First-principles data

| Crystal | System | Method | Remark | Result |
|---|---|---|---|---|
| the aqueous equilibrium [Ce(H2O)8]³⁺ + C6H4NO2⁻ ⇌ [Ce(C6H4NO2)(H2O)7]²⁺ + H2O | ligand, in any protonation state: picolinate | PBE0-D3(BJ)/SMD//B3LYP-D4 with 12 explicit outer waters | the same calculation in ωB97M-V/SMD missed its lab check; the method's mean absolute error on like measurements is 3.3 log units | common logarithm of the equilibrium binding constant at 25 °C 5.1 |
| interface-adjacent O interstitial in the Al2O3/GaN(0001) heterostructure | 0.2 Å into the amorphous Al2O3 from interface 2, the N face, (000-1), of GaN against Al2O3, bonded to 3 Al at charge 0, bonded to 4 Al at charge -2, Fermi level at the VBM of GaN, against O2 molecules | HSE06 | one site in one model; its depth differs with its charge; not checked against measurements | ΔH_f (q = -2) 3.94 eV |